crystal	space group	system	method	remark	result
SbPS4	P-1	Cl on S's site, site 2i at 0.24 0.63 0.66	HSE06	-	(1+/1−) defect level above the top of the valence band 1.49 eV; (1+/1−) defect level below the bottom of the conduction band 1.25 eV
CdHg$_2$MgTe$_4$	#121	La replacing Hg (LaHg)	HSE06	-	(1+/0) defect level above the top of the valence band 1.11 eV; donor ionization energy (1+/0) 0.00 eV
CdGaPS	#160	vacant S site (VS)	r²SCAN with HSE06 band edges	-	(2+/0) defect level above the top of the valence band 0.49 eV; (2+/0) defect level below the bottom of the conduction band 1.64 eV
corundum-type diindium trisulfide	-	N replacing S (NS)	r²SCAN with HSE06 band edges	-	(3+/2+) defect level above the top of the valence band 0.78 eV; (3+/2+) defect level below the bottom of the conduction band 0.61 eV
O$_9$Sr$_3$W$_2$	#15	N replacing O (NO), site 8f at 0.16 0.01 0.41	HSE06	further charges may be stable	(3+/1−) defect level above the top of the valence band 2.13 eV; (3+/1−) defect level below the bottom of the conduction band 2.17 eV
Bi$_2$O$_4$Sr	#12	interstitial H atom (H$_{\mathrm{i}}$)	HSE06	-	(1+/1−) defect level above the top of the valence band 3.40 eV; (1+/1−) defect level below the bottom of the conduction band 0.38 eV
AgMgGaSe3	Cm	Ag on Mg's site	HSE06	-	acceptor ionization energy (0/1−) 0.13 eV; (0/1−) defect level below the bottom of the conduction band 1.17 eV
TlBiTe2	R-3m	Te on Tl's site	r²SCAN+rVV10 with HSE06 band edges	further charges may be stable	(1+/0) defect level above the top of the valence band 0.67 eV; donor ionization energy (1+/0) 0.00 eV